{"formula": "rhombohedral AsB2Sb", "sg": "R3m", "case": "-1.5% uniaxial strain along [0001]", "xc": "PBEsol", "hole effective mass (harmonic mean over directions) [m_0]": 0.221, "isotropic shear modulus μ (Hill approximation) [GPa]": 102.6, "VRH Young's modulus [GPa]": 241.5, "single-crystal elastic constant C11 [GPa]": 264.0, "single-crystal elastic constant C12 [GPa]": 53.60}
{"formula": "trigonal Al3NP2", "sg": "P3m1", "case": "+1.6% biaxial strain in the (11-20) plane, other dimensions held", "xc": "PET-OMat-S (machine-learned potential)", "E_strain [meV per atom]": 6.441, "mean biaxial stress (tension positive) [GPa]": 3.563}